DFT results

When gold substituting for copper (Au_{Cu}) in SrCuGe in P213 (1 of 8 replaced) is calculated with PET-MAD-S 1.6 (machine-learned potential), the substitution energy is -0.66 eV.

When antimony substituting for bismuth (Sb_{Bi}) in PtBiSe in P213 (1 of 8 replaced) is calculated with PET-OMAD-S (machine-learned potential), the substitution energy is -0.21 eV.

When gold substituting for copper (Au_{Cu}) in KH3Cu2S2O10 in C2/m (1 of 4 replaced) is calculated with r²SCAN+D3(BJ), the substitution energy is 2.54 eV.

We ran HSE06 on Cd substituting for Hg (site 1 of 2) in Hg3ZnTe4 in I-42m (1 in 12) (remark: doubtful: it includes the strain energy of another functional's geometry) and found that its substitution energy is -0.64 eV.

When Se substituting for As (site 4 of 7) in In8PAs7 in Cm (1 in 21) is calculated with LDA (remark: doubtful: it includes the strain energy of another functional's geometry), the substitution energy is -0.15 eV.

When Cd substituting for Bi in Cu4Sn3Bi in Pmm2 (1 in 4) is calculated with r²SCAN+SOC (remark: doubtful: it includes the strain energy of another functional's geometry), the substitution energy is -0.29 eV.

We ran PBEsol on Ba substituting for Sr (20-fold site) in Sr3Pd7In2 in R-3m (1 in 12) and found that its substitution energy is 0.17 eV.

When Ag substituting for Ti (site 2 of 3) in Ti3TaAl2C2 in P3m1 (1 in 12) is calculated with r2SCAN, the substitution energy is 4.07 eV.

We ran LDA on iridium substituting for rhodium (Ir_{Rh}) in RhZn7 in Fm-3m (1 of 4 replaced) and found that its substitution energy is 0.54 eV.

We ran rVV10 on tin substituting for hafnium (Sn_{Hf}) in HfZr2S6 in R-3 (1 of 4 replaced) and found that its substitution energy is 4.18 eV.

We ran r2SCAN on indium substituting for mercury (In_{Hg}) (site 1 of 2) in MgHg3Se4 in I-42m (1 of 12 replaced) and found that its substitution energy is -0.56 eV.

We ran PET-OMAD-S (machine-learned potential) on tantalum substituting for titanium (Ta_{Ti}) in Hf3Ti2C5 in C2/m (1 of 6 replaced) and found that its substitution energy is -0.33 eV.

When copper substituting for nickel (Cu_{Ni}) in ScMnNi4 in F-43m (1 of 16 replaced) is calculated with LDA (remark: doubtful: it includes the strain energy of another functional's geometry), the substitution energy is 0.34 eV.

We ran MS0 on Zr substituting for Ca in Ca2PtAu in Fm-3m (1 in 16) (remark: doubtful: it includes the strain energy of another functional's geometry) and found that its substitution energy is -0.38 eV.

We ran HSE06 on potassium substituting for strontium (K_{Sr}) in SrMg6Ag2 in P4/mmm (1 of 4 replaced) (remark: doubtful: it includes the strain energy of another functional's geometry) and found that its substitution energy is 1.31 eV.

We ran HSE06 on selenium substituting for arsenic (Se_{As}) in Sr4As2Te in I41/amd (1 of 8 replaced) (remark: doubtful: it includes the strain energy of another functional's geometry) and found that its substitution energy is -0.75 eV.